Computed values

Compound; Symmetry; System; Method; Isotropic HFCC for ¹³C [MHz]; b(¹³C) (where A∥ = a + 2b) [MHz]; Spin-up minus spin-down electron count in the atom's Voronoi cell [electrons]; net s-electron spin within the atom's projector augmented-wave sphere [electrons]; l = 1 component of the spin population in the atom's PAW sphere [electrons]
4H-SiC; P63mc; Ti on Si's site next to a vacancy of C, 4H polytype, charge -1, spin 1/2, on the hexagonal site of C and the quasi-cubic site of Si, about Cs symmetry, nucleus: C with 4 Si at 1.86 to 1.89 Å, 3.61 Å from the atom with the most spin, mean of 2 alike; HSE06; 6.01; 1.74; 0.014; 0.001; 0.007